Simulation summary

Q: What does PET-OMat-S (machine-learned potential) give for CGaW2 [No. 194]?
A: The c44 is 104.2 GPa, the Poisson's ratio (Hill) is 0.323, the isotropic aggregate VP is 4.697 km s⁻¹, the aggregate shear-wave velocity VS is 2.402 km s⁻¹ and the θD^el is 335.5 K.

Task: estimate the PET-OMat-S (machine-learned potential) result for CdInPTe [No. 160].
Answer: c44 13.12 GPa, Poisson's ratio (Hill) 0.321, isotropic aggregate VP 3.582 km s⁻¹, aggregate shear-wave velocity VS 1.841 km s⁻¹ and θD^el 195.5 K

Task: estimate the BEEF-vdW result for AlFeMnW [No. 216].
Answer: c44 148.3 GPa, Poisson's ratio (Hill) 0.253, isotropic aggregate VP 6.412 km s⁻¹, aggregate shear-wave velocity VS 3.689 km s⁻¹ and θD^el 524.0 K

Q: What does DFT-PBEsol give for CoLi2S4Sn [No. 121]?
A: The c44 is 19.38 GPa, the largest local magnetic moment (spin contribution) is 2.140 Bohr magnetons, the Poisson's ratio (Hill) is 0.336, the isotropic aggregate VP is 4.588 km s⁻¹, the aggregate shear-wave velocity VS is 2.279 km s⁻¹ and the θD^el is 279.4 K.

Task: estimate the DFT-PBEsol result for hcp Ga [P63/mmc].
Answer: c44 -5.04 GPa

Q: What does PET-OMAD-S+D3(BJ) (machine-learned potential) give for CsKSe [No. 129]?
A: The c44 is 7.45 GPa, the Poisson's ratio (Hill) is 0.290, the isotropic aggregate VP is 2.792 km s⁻¹, the aggregate shear-wave velocity VS is 1.518 km s⁻¹ and the θD^el is 153.2 K.

Task: estimate the PET-OMAD-S (machine-learned potential) result for IrCu7 [P4/mmm].
Answer: c44 97.47 GPa, Poisson's ratio (Hill) 0.361, isotropic aggregate VP 4.625 km s⁻¹, aggregate shear-wave velocity VS 2.159 km s⁻¹ and θD^el 318.6 K

Task: estimate the PET-OMAD-S (machine-learned potential) result for Al2RhRu3Ti2 [No. 123].
Answer: c44 91.67 GPa, Poisson's ratio (Hill) 0.275, isotropic aggregate VP 6.369 km s⁻¹, aggregate shear-wave velocity VS 3.549 km s⁻¹ and θD^el 492.7 K

Task: estimate the DFT-PBEsol result for CdPb4Te5 [No. 87].
Answer: c44 13.26 GPa, Poisson's ratio (Hill) 0.288, isotropic aggregate VP 3.051 km s⁻¹, aggregate shear-wave velocity VS 1.665 km s⁻¹ and θD^el 173.9 K

Q: What does PET-MAD-S 1.6 (machine-learned potential) give for Al5As4In2P3 [No. 160]?
A: The c44 is 33.20 GPa, the Poisson's ratio (Hill) is 0.267, the empirical-model Hv is 5.695 GPa, the isotropic aggregate VP is 5.556 km s⁻¹, the aggregate shear-wave velocity VS is 3.131 km s⁻¹ and the θD^el is 362.9 K.

Task: estimate the PET-OMat-S (machine-learned potential) result for BaLi2Se2 [No. 164].
Answer: c44 24.83 GPa, Poisson's ratio (Hill) 0.236, isotropic aggregate VP 3.946 km s⁻¹, aggregate shear-wave velocity VS 2.319 km s⁻¹ and θD^el 258.3 K

Q: What does PET-MAD-S 1.6+D3(BJ) (machine-learned potential) give for CaCsFH2 [No. 123]?
A: The c44 is 24.36 GPa, the Poisson's ratio (Hill) is 0.176, the isotropic aggregate VP is 4.409 km s⁻¹, the aggregate shear-wave velocity VS is 2.764 km s⁻¹ and the θD^el is 341.5 K.

Q: What does DFT (r2SCAN) give for As2CdSn [No. 115]?
A: The c44 is 33.48 GPa, the Poisson's ratio (Hill) is 0.305, the isotropic aggregate VP is 3.992 km s⁻¹, the aggregate shear-wave velocity VS is 2.116 km s⁻¹ and the θD^el is 230.8 K.
As measured, As2CdSn (I-42d) has a transverse speed of sound of 2.06 km/s and a Debye temperature of 234 K (from lattice thermal conductivity and specific heat near 4 K).

Q: What does PET-OMAD-S (machine-learned potential) give for Ge2HfW2Zr [No. 107]?
A: The c44 is 63.74 GPa and the Poisson's ratio (Hill) is 0.361.

Q: What does MACE-MPA-0 (machine-learned potential) give for HfMg2Y3 [No. 123]?
A: The c44 is 42.11 GPa, the Poisson's ratio (Hill) is 0.287, the isotropic aggregate VP is 3.930 km s⁻¹, the aggregate shear-wave velocity VS is 2.146 km s⁻¹ and the θD^el is 236.4 K.

Task: estimate the PET-OMat-S (machine-learned potential) result for Co3GaSc2 [No. 166].
Answer: c44 43.85 GPa, Poisson's ratio (Hill) 0.336, isotropic aggregate VP 5.411 km s⁻¹, aggregate shear-wave velocity VS 2.690 km s⁻¹ and θD^el 370.7 K

Task: estimate the PET-OMat-S (machine-learned potential) result for HISSr [No. 186].
Answer: c44 11.01 GPa, Poisson's ratio (Hill) 0.352, isotropic aggregate VP 2.852 km s⁻¹, aggregate shear-wave velocity VS 1.363 km s⁻¹ and θD^el 145.6 K

Q: What does DFT (r2SCAN) give for CdAlBiSe [R3m]?
A: The c44 is 17.80 GPa, the Poisson's ratio (Hill) is 0.305, the isotropic aggregate VP is 3.579 km s⁻¹, the aggregate shear-wave velocity VS is 1.894 km s⁻¹ and the θD^el is 201.9 K.

Task: estimate the hybrid DFT (HSE06) result for CuGaIrRh [No. 216].
Answer: c44 128.4 GPa, Poisson's ratio (Hill) 0.315, isotropic aggregate VP 5.166 km s⁻¹, aggregate shear-wave velocity VS 2.682 km s⁻¹ and θD^el 378.2 K

Task: estimate the PET-MAD-S 1.6 (machine-learned potential) result for Ga3Ti2Zn [No. 166].
Answer: c44 74.71 GPa, Poisson's ratio (Hill) 0.214, isotropic aggregate VP 5.444 km s⁻¹, aggregate shear-wave velocity VS 3.284 km s⁻¹ and θD^el 437.1 K

Task: estimate the MACE-MPA-0 (machine-learned potential) result for Au2Ti3W [No. 123].
Answer: c44 70.35 GPa, Poisson's ratio (Hill) 0.337, isotropic aggregate VP 4.292 km s⁻¹, aggregate shear-wave velocity VS 2.127 km s⁻¹ and θD^el 276.3 K

Task: estimate the PET-MAD-S 1.6 (machine-learned potential) result for Cd4S4SeZn [No. 160].
Answer: c44 14.39 GPa, Poisson's ratio (Hill) 0.370, isotropic aggregate VP 4.139 km s⁻¹, aggregate shear-wave velocity VS 1.881 km s⁻¹ and θD^el 216.4 K

Q: What does PET-MAD-S 1.6 (machine-learned potential) give for CaLi2P2Sr [No. 164]?
A: The c44 is 41.36 GPa, the Poisson's ratio (Hill) is 0.174, the isotropic aggregate VP is 6.096 km s⁻¹, the aggregate shear-wave velocity VS is 3.831 km s⁻¹ and the θD^el is 457.7 K.

Task: estimate the PET-OMat-S (machine-learned potential) result for MgNbPt2 [No. 123].
Answer: c44 108.8 GPa, Poisson's ratio (Hill) 0.272, isotropic aggregate VP 4.565 km s⁻¹, aggregate shear-wave velocity VS 2.557 km s⁻¹ and θD^el 335.0 K